With hybrid DFT (HSE06), we obtain for a (110)-oriented surface of Ti3TaNb (C2/m, monoclinic) (thickness t = 9.6 Å) (remark: doubtful: it includes the strain energy of another functional's geometry) a surface energy σ of 2.2 J/m2.
Calculations on a (100) film of CsBi2F7 (about 7 Å thick (on the ordered crystal's own axes)) with MS1 yield a CBM depth below vacuum of 2.6 eV.
With DFT (r2SCAN), we obtain for a neutral Al-on-Ti antisite (6-fold site) in Hf2Ti3Al2C3 (R-3m) (40-atom cell, from the pure elements) a ΔEf of 3.0 eV.
With r2SCAN+rVV10, we obtain for Ti replacing Zr in Zr2Fe2In (P4/mbm, tetragonal) (sublattice concentration 1/12) (remark: doubtful) an energy of substitution of 0.3 eV.
Calculations on a (10-10)-oriented surface of Y3PtIn5 (P-62m, hexagonal) (thickness t = 19.2 Å) with DFT (PBEsol) yield a surface energy σ of 1.1 J/m2.
Calculations on Au replacing Te (6-fold site) in Te4O9 (R-3, rhombohedral) (sublattice concentration 1/8) with SCAN+rVV10 yield an energy of substitution of 5.7 eV.
With PET-OMat-S (machine-learned potential), we obtain for a (100)-oriented surface of HfAuN (Pmmn, orthorhombic) (thickness t = 9.2 Å) (remark: doubtful) a surface energy σ of 1.4 J/m2.
With DFT (r2SCAN), we obtain for RhSn4 (Ccce, orthorhombic) an a-axis length of 6.321 Å, a lattice parameter b of 11.75 Å, a lattice parameter c of 6.273 Å, a ρ of 8.234 g/cm^3, a mean distance to the closest neighbouring atom of 2.752 Å and a shortest interatomic distance of 2.752 Å.